{"compound": "ZrSnO3", "space_group": "R-3, no. 148", "method": "HSE06+D3", "enthalpy of formation [eV/atom]": -2.54}
{"compound": "IrSb6O12", "space_group": "R-3, no. 148", "method": "r2SCAN+rVV10", "cutoff MFP giving half of the total lattice thermal conductivity at 300 K by the BTE with the r2SCAN meta-GGA [nm]": 18.1, "four-phonon scattering rate of heat-carrying phonons normalized to their total rate at 300 K (Boltzmann equation, r2SCAN functional) [%]": 5.0}
{"compound": "CaMn2Bi2", "space_group": "P-3m1, no. 164", "method": "r2SCAN meta-GGA", "crystallographic density Dx [g/cc]": 6.69, "E_compound − E_competing phases [meV per atom]": -12, "cohesive energy (E_coh) [eV/atom]": 3.04}
{"compound": "BaZn2(BO3)2", "space_group": "P212121, no. 19", "system": "wavelength: 213, thickness: 1000, diameter: 30, bias: 2, gap: G0W0, bands: semilocal", "method": "G0W0 from r2SCAN, with r2SCAN's spin-orbit correction", "theoretical energy gap of the photodiode's absorbing layer [eV]": 6.22}
{"compound": "KMn3O6", "space_group": "Cm", "system": "temperature: 300", "method": "Boltzmann equation in r2SCAN+U", "average frequency-normalised phonon broadening at 300 K from r2SCAN+U Boltzmann transport calculations [%]": 1.28, "κC/(κP + κC) at T = 300 K (r2SCAN+U phonon BTE) [%]": 2.84}
{"compound": "BaSr5O6", "space_group": "C2/m, no. 12", "method": "r2SCAN+rVV10", "total magnetic moment per atom [μ_B/atom]": 0.00}
{"compound": "Sc2NS", "space_group": "R-3m", "method": "r2SCAN meta-GGA", "total magnetic moment per atom [μ_B/atom]": 0.00}
{"compound": "AgIn5Se8", "space_group": "P-42m, no. 111", "method": "r2SCAN meta-GGA", "total magnetic moment per atom [μ_B/atom]": 0.00}
{"compound": "Ta3W2", "space_group": "I4/mmm, no. 139", "method": "r2SCAN+rVV10", "principal plasma energy ratio ħω_p,mid/ħω_p,max": 1, "flat-surface absorptance averaged over the solar spectrum [%]": 36, "visible light transmission (VLT) at 10 nm film thickness [%]": 22, "plasmonic figure of merit −ε′/ε″ at 1064 nm": 1.63, "optical reflectance for 1064 nm light [%]": 84, "reflectance difference between polarizations at 1064 nm [points]": 0}
{"compound": "wurtzite-stannite Li2CdGeS4", "method": "r2SCAN meta-GGA", "total magnetic moment per atom [μ_B/atom]": 0.00}
{"compound": "TiCd", "space_group": "P4/nmm, no. 129", "method": "r2SCAN meta-GGA", "crystallographic density Dx [g/cc]": 7.08, "E_compound − E_competing phases [meV per atom]": -8, "cohesive energy (E_coh) [eV/atom]": 2.95, "DOS at EF [per eV per atom]": 0.58}
{"compound": "Ca3Zn", "space_group": "Cmcm, no. 63", "system": "wavelength: 555, thickness: 10", "method": "PBEsol, for the best-conducting or the mean polarisation", "remark": "above a zero of ε1 at 3.40 eV that is too damped to count", "ħω_p of the lowest plasmon (most conductive polarisation or polarisation average) [eV]": 9.43}